Calculated properties

otherwise unpassivated Si(001)-(2×1), reaction CH3* + H* → CH4(g) (recombinative desorption) at neighbouring atoms of two dimers in one row (Ge-CH3 and Ge-H), 2.36 nm² simulation cell by HSE06-D3(BJ)//r²SCAN+rVV10 (remark: not checked against measurements; the reference surface relaxed to a lower form) → reaction energy (to the separated products) 0.81 eV, reaction energy (to the adsorbed products, before desorption) 0.58 eV, desorption energy of the gaseous product 0.23 eV
gas-phase dissociative ionization e⁻ + InMe3(PMe3) → InMe3 + PMe3⁺ + 2 e⁻ by r²SCAN-D4//ωB97X-D3(BJ) (remark: not checked against measurements) → thermochemical threshold energy at 0 K 8.27 eV
atomic F adsorbed on Si/Ti-terminated C54-TiSi2(131) (axes a < b < c) by RPBE//rev-vdW-DF2 (remark: the same calculation in rev-vdW-DF2 missed its lab check on binding energies) → harmonic free energy of adsorption at 10 Pa (200 °C) -4.46 eV, harmonic free energy of adsorption at 10 Pa (300 °C) -4.26 eV, harmonic free energy of adsorption at 10 Pa (400 °C) -4.05 eV
Rh(CH₂CHCH₂)₃(a) → Rh(CH₂CHCH₂)₂(CH₂CHCH)(a) + H(a) on the Rh(111) surface with a preadsorbed oxygen density of 5.1 atoms/nm², periodic surface cell of 1.57 square nanometres by rev-vdW-DF2 (remark: this method missed its lab check on clean surfaces' barriers; any barrier to entering the layer is left out) → energy of the transition state relative to the gas-phase reactant -0.52 eV
α-AlF3 (R-3c), interstitial N by r²SCAN (remark: the guest may have taken a host atom's site) → Bader charge of the N atom (defect charge +3) 0.91 e, Bader charge of the N atom (defect charge -3) -2.38 e
pristine TiN(100) compared to amorphous Si₃N₄ bearing NH₂ (4.3 nm⁻²) and NH (4.3 nm⁻²), initial uptake of tricarbonyl(1,3-cyclohexadiene)ruthenium with no inhibitor, precursor partial pressure 10 Pa by transition-state theory on rev-vdW-DF2//r²SCAN+rVV10 (no better than guessing on published processes) (remark: this method missed its lab check on sticking probabilities; first steps on ideal surfaces, not a film's selectivity; one patch of a glass that a learned potential made; the limits are for a further step that takes 1 s or no time; the slab has a lower form; this approach missed its lab check on selectivity; uptake on TiN(100) may be too high) → lower limit of log10 of the uptake rate on TiN(100) over that on Si3N4 (150 °C) 9.7, lower limit of log10 of the uptake rate on TiN(100) over that on Si3N4 (250 °C) 7.6, lower limit of log10 of the uptake rate on TiN(100) over that on Si3N4 (350 °C) 6.2, upper limit of log10 of the uptake rate on TiN(100) over that on Si3N4 (150 °C) 14.7, upper limit of log10 of the uptake rate on TiN(100) over that on Si3N4 (250 °C) 11.5, upper limit of log10 of the uptake rate on TiN(100) over that on Si3N4 (350 °C) 9.3
amorphous multicomponent oxide with In, Ga and Zn cations in a mole ratio of 5:1:6, 13 O atoms (those within 4 Å of the defect) at an O vacancy holding one H (charge -1; as H on metal; the missing O was bonded to 1 In, 1 Ga and 2 Zn; nearest metals Zn at 2.0 Å, In at 2.1 Å, Zn at 2.3 Å, Ga at 2.4 Å and Zn at 2.9 Å) by r²SCAN (remark: not checked against measurements; a learned potential made the glass; it may ionize in a larger cell; metals trap two of the electrons, and in HSE06 such forms are almost never as stable as charge +1; without the cell's charged background, about 0.2 eV higher per unit of positive charge) → mean initial-state O 1s binding-energy shift (relative to the same atoms without the defect) 0.04 eV
gas-phase dissociation Co(MeCp)2⁺ → Co(MeCp)⁺ + MeCp by ωB97M-V//ωB97X-D3(BJ) (remark: not checked against measurements; the double hybrid and the other functionals disagree) → dissociation energy at 0 K 4.81 eV
4H-SiC (P63mc), vacancy of C, 4H polytype, charge -1, spin 1/2, on the quasi-cubic site of C, about Cs symmetry, nucleus: Si with 3 C at 1.88 to 1.93 Å, with the most spin, mean of 2 alike by HSE (remark: the isotropic part lacks core polarization) → isotropic ²⁹Si hyperfine coupling a -294 MHz, axial ²⁹Si hyperfine coupling b (A∥ = a + 2b) -28.6 MHz
decomposition of adsorbed CH₃NH to adsorbed CH₃ and adsorbed NH on the Ni(111) surface by harmonic transition-state theory on optB88-vdW//rev-vdW-DF2 (remark: the same calculation in rev-vdW-DF2 missed its lab check on barriers) → log10 of the forward rate constant in s⁻¹ (200 °C) 1.1, log10 of the forward rate constant in s⁻¹ (300 °C) 3.2, log10 of the forward rate constant in s⁻¹ (400 °C) 4.7, log10 of the backward rate constant in s⁻¹ (300 °C, per site at unit coverages) -0.7
IrSi (Pnma), O migration by the interstitial mechanism, in the fastest direction, along [010] by r²SCAN+rVV10 + harmonic transition-state theory on rescaled r²SCAN geometries and vibrations (remark: not checked against measurements; one hop wasn't confirmed by a DFT saddle, so a barrier may be higher; most of the impurity would be trapped at vacancies, so a measured diffusivity would be lower) → log10 of the diffusivity in m²/s (100 °C) -10.8, log10 of the diffusivity in m²/s (400 °C) -9.1, log10 of the diffusivity in m²/s (800 °C) -8.3, activation energy of diffusion (Arrhenius slope at 400 °C) 0.29 eV, log10 of the diffusion prefactor D0 in m²/s (400 °C) -7.0
gas-phase reaction [Ga(NHtBu)3]2 → 2 Ga(NHtBu)3 by a collision-limit estimate on PBE0-D3(BJ) (remark: not checked against measurements) → log10 of an upper bound on the high-pressure rate constant in s⁻¹ (200 °C) 3.8, log10 of an upper bound on the high-pressure rate constant in s⁻¹ (300 °C) 7.0, log10 of an upper bound on the high-pressure rate constant in s⁻¹ (400 °C) 9.2
O₃* on Ru(101̄5) by rev-vdW-DF2 (remark: this method missed its lab check; some starts fell apart, so it may be short-lived) → adsorption energy (negative if bound) -4.00 eV, formation energy (against H2O(g) and H2(g)) 4.58 eV
layered hexagonal GaN (layers constrained to be planar) with 16.7% of the cations replaced by Sc atoms that fill adjacent basal planes one after another, Ga₄₀Sc₈N₄₈ supercell, zero stress by r²SCAN (remark: the same calculation in HSE06 missed its lab check) → calculated band gap (counting any defect levels) 1.67 eV
an adlayer of atomic C on Mo/N-terminated β-Mo2N(001), 1.08 nm² cell by RPBE//rev-vdW-DF2 (remark: not checked against measurements; the surface itself rearranges) → mean formation energy per adsorbate (6.5 per nm², against CH4(g) and H2(g)) 1.40 eV, mean formation energy per adsorbate (7.4 per nm², against CH4(g) and H2(g)) 1.49 eV
monoclinic ZrO2 (P21/c), Cu on Zr's site, charge +2, spin 3/2, about C1 symmetry, nucleus: Zr with 7 O at 2.04 to 2.36 Å, 2.36 Å from the atom with the most spin by HSE (remark: not checked against measurements; a lower, rearranged state exists; the ground state is unsure) → quadrupole coupling eQVzz/h of ⁹¹Zr -36.4 MHz, field-gradient asymmetry η 0.87
beta-nickel monoaluminide, Nb-on-Ni substitution by r²SCAN (remark: not checked against measurements) → isotropic principal value of the elastic dipole (positive if it expands the crystal) 13.3 eV
elemental silicon, substitutional Au, energetically preferred configuration in each charge state by HSE (remark: the spin is unsure) → transition level above valence band (0/-1) 0.61 eV, pressure coefficient of the transition level's height above the valence band (0/-1) -2 meV/GPa, pressure coefficient of the transition level's depth below the conduction band (0/-1) -15 meV/GPa [lab value: Si (Fd-3m): defect level above the valence band 0.58 eV (for Au, 300 K, acceptor)]
splitting of the silicon–oxygen bond in SiF₃-OB(OH)₃⁻, a molecular model of borosilicate glass, on reaction with HF in water, associative attack at 1 molar etchant, with 3 more water molecules included explicitly by ωB97M-V/SMD//B3LYP-D4 (remark: this method missed its lab check) → Gibbs energy of the third intermediate relative to the separated reactants (adduct, 25 °C) -22.8 kJ/mol, Gibbs energy of the fourth intermediate relative to the separated reactants (adduct, 25 °C) -18.1 kJ/mol, Gibbs energy of the fifth transition state relative to the separated reactants (Si-O breaks, 25 °C) 0.5 kJ/mol, Gibbs energy of the product complex relative to the separated reactants (25 °C) -16.5 kJ/mol
tetragonal BaTiO3 (P4mm), Fe on Ti's site, with the pure elements as reservoirs by rev-vdW-DF2 with HSE06 band edges (remark: the perfect host is probably unstable at 0 K; not checked against measurements) → formation energy with Fermi level in mid gap 6.23 eV, most stable charge with Fermi level in mid gap -1 e
gadolinium-doped wurtzite Al₀.₆₇Sc₀.₃₃N (12.5% of cation sites), fully relaxed, single Al₂₆Sc₁₆Gd₆N₄₈ SQS by GGA-PBEsol → static permittivity perpendicular to c (at fixed strain) 11.16, static permittivity along c (at fixed strain) 16.03
gas-phase dissociative electron attachment e⁻ + W(OMe) → W + OCH3⁻ by CCSD(T)//ωB97X-D3(BJ) (remark: not checked against measurements; includes a large, rough spin-orbit shift; a ground state's spin is unsure) → thermochemical threshold energy at 0 K 2.51 eV
rutile cell of 8 TiO₂ formula units with 2 Ti replaced with Mg and 2 O atoms removed, energetically most favorable arrangement found, stress-free (P1), referred to the ideal rutile cell with a ≤ b by GGA-PBEsol (remark: the same calculation in PBEsol on the r2SCAN+rVV10 structure missed its lab check; the rutile cell is probably only metastable) → optical permittivity along a 5.01, optical permittivity along b 5.12, optical permittivity along c 5.23
adsorbed molybdenum cluster of 3 atoms on single-layer WS₂, lowest-energy isomer identified, without surface reaction by rev-vdW-DF2 (remark: the same calculation in r2SCAN+rVV10 missed its lab check) → binding energy per atom against isolated adatoms (positive if bound) 2.25 eV, energy to detach one atom as an isolated adatom 3.07 eV, energy per atom relative to the bulk metal 3.50 eV, binding energy per atom against free atoms (positive if bound) 3.26 eV